- monoclinic ZrO2 (space group P21/c), Zn on Zr's site, charge -2, atom: Zr with 7 O at 1.98 to 2.31 Å, 3.8 Å from the defect: HSE06 ΔSCF on r2SCAN geometries (remark: such values missed their lab check, which had only other elements) core-level Zr 3d binding-energy shift (relative to the perfect crystal) -0.52 eV
- HfZrO4 (space group Pc), Sb on Hf's site, polar orthorhombic phase, Hf and Zr in alternate (001) planes, charge +1, atom: Zr with 7 O at 2.02 to 2.32 Å, 3.5 Å from the defect: HSE06 ΔSCF on r2SCAN geometries (remark: such values missed their lab check, which had only other elements) core-level Zr 3d binding-energy shift (relative to the perfect crystal) 0.24 eV
- o-Hf0.5Zr0.5O2(100) on a-SiO2, Zr atom (bonded to 7 O at 2.06 to 2.39 Å and 1 H at 2.15 Å; bonded to the added H; 6.1 Å into the orthorhombic Hf0.5Zr0.5O2 from the interface) at interstitial H (charge -1; 4.1 Å into the orthorhombic Hf0.5Zr0.5O2 from the interface) in a stack: HSE06 ΔSCF (remark: atoms' shifts narrowly missed their lab check; one small model of the interface; the alloy is an ordered stand-in) core-level Zr 3d binding-energy shift (relative to the mean line inside the orthorhombic Hf0.5Zr0.5O2 without the defect) -0.16 eV
- ZrO2/SiO2 on a (001)-oriented silicon substrate, Zr atom (bonded to 7 O at 2.03 to 2.42 Å; 5.1 Å into the amorphous ZrO2 from the SiO2/ZrO2 interface nearest the channel's lower face) in a stack: HSE06 ΔSCF (remark: atoms' shifts narrowly missed their lab check; one small model of the interface; a final state kept from drawing electrons into an empty level) core-level Zr 3d binding-energy shift (relative to the mean line inside the amorphous ZrO2) 0.00 eV
- zirconium(IV) silicate (ZrSiO4) (space group I41/amd, no. 141), zirconium–oxygen divacancy (Vac_Zr–Vac_O), charge -2, atom: Zr with 7 O at 1.98 to 2.44 Å, 2.3 Å from the defect: r2SCAN ΔSCF (remark: such values missed their lab check, which had only other elements) core-level Zr 3d binding-energy shift (relative to the perfect crystal) -0.37 eV, initial-state part of the Zr 3d shift (relative to the perfect crystal) -0.43 eV, final-state (screening) part of the Zr 3d shift (relative to the perfect crystal) 0.06 eV
- amorphous ZrO2 on amorphous Al2O3, Zr atom (bonded to 5 O at 2.04 to 2.48 Å; 2.5 Å from the defect's centre; 2.0 Å into the amorphous ZrO2 from the interface) at an O vacancy (charge 0; 3.1 Å into the amorphous ZrO2 from the interface) in a stack: PBEsol ΔSCF on HSE06 geometries (remark: atoms' shifts narrowly missed their lab check; one small model of the interface; includes a wider rearrangement of the stack) core-level Zr 3d binding-energy shift (relative to the mean line inside the amorphous ZrO2 without the defect) -1.24 eV, initial-state part of the Zr 3d shift (relative to the mean line inside the amorphous ZrO2 without the defect) -0.68 eV, final-state (screening) part of the Zr 3d shift (relative to the mean line inside the amorphous ZrO2 without the defect) -0.56 eV
- α-quartz SiO2 (space group P3221), Zr on Si's site next to interstitial O, charge 0, atom: Zr with 5 O at 1.94 to 2.17 Å, part of the defect: r2SCAN ΔSCF (remark: such values missed their lab check, which had only other elements) core-level Zr 3d binding-energy shift (relative to Zr on Si's site at charge 0) 0.03 eV, initial-state part of the Zr 3d shift (relative to Zr on Si's site at charge 0) 0.11 eV, final-state (screening) part of the Zr 3d shift (relative to Zr on Si's site at charge 0) -0.08 eV
- o-Hf0.5Zr0.5O2(100) on a-Al2O3, Zr atom (bonded to 7 O at 2.04 to 2.33 Å; 6.4 Å into the orthorhombic Hf0.5Zr0.5O2 from the interface) in a stack: HSE06 ΔSCF (remark: atoms' shifts narrowly missed their lab check; one small model of the interface; the alloy is an ordered stand-in) core-level Zr 3d binding-energy shift (relative to the mean line inside the orthorhombic Hf0.5Zr0.5O2) 0.03 eV
- metal-insulator-metal stack (amorphous ZrO2, TiN(001) electrodes, O excess of 5.2 atoms/nm²), Zr atom (bonded to 7 O at 2.02 to 2.43 Å; 3.3 Å into the amorphous ZrO2 from the electrode's outer plane) in a stack: r2SCAN ΔSCF (remark: atoms' shifts narrowly missed their lab check; one small model of the interface; a final state screened by an electron from the metal, up to 1 eV under the poorly screened one; the shift's zero is unsure by a few tenths of an eV) core-level Zr 3d binding-energy shift (relative to the mean line 3 to 5.5 Å from the metal in the amorphous ZrO2) 0.13 eV
- monoclinic hafnium dioxide, O-Zr pair (O_i–Zr_Hf), charge -2, atom: Zr with 8 O at 2.08 to 2.52 Å, part of the defect: PBEsol ΔSCF on r2SCAN geometries (remark: such values missed their lab check, which had only other elements) core-level Zr 3d binding-energy shift (relative to Zr on Hf's site at charge 0) -0.48 eV